First-principles data

[DFT-HSE06] C14H24CoN2O15As4 (#15) (remark: doubtful: the run may have ended in a false, metastable or unconverged electronic or spin state): largest local magnetic moment (spin contribution) = 0.908 μ_B